We ran r²SCAN+D4 on In₂AlSb₃ [#21] (remark: doubtful: it includes the strain energy of another functional's geometry) and found that its energy relative to the I-4m2 order is -2.797 meV/atom.